Q: What does DFT-r2SCAN give for orthorhombic Ba2Ga3Sn (space group Pmm2, #25)?
A: The mean Bader basin volume (Ba) is 30.1 Å³, the mean Bader basin volume (Ga) is 28.4 Å³ and the mean Bader basin volume (Sn) is 36.9 Å³.

Task: estimate the DFT-r2SCAN result for monoclinic Zn3Ta2O8 (space group C2/c, #15).
Answer: mean Bader basin volume (Zn) 10.6 Å³, mean Bader basin volume (Ta) 9.2 Å³ and mean Bader basin volume (O) 13.6 Å³

Q: What does r2SCAN+rVV10 give for tetragonal Ba4SiSb4 (space group P42/nmc, #137)?
A: The mean Bader basin volume (Ba) is 31.0 Å³, the mean Bader basin volume (Si) is 19.5 Å³ and the mean Bader basin volume (Sb) is 51.9 Å³.

Q: What does DFT-r2SCAN give for MgHfRhPd (space group F-43m)?
A: The mean Bader basin volume (Mg) is 5.3 Å³, the mean Bader basin volume (Hf) is 13.4 Å³, the mean Bader basin volume (Rh) is 24.2 Å³ and the mean Bader basin volume (Pd) is 22.7 Å³.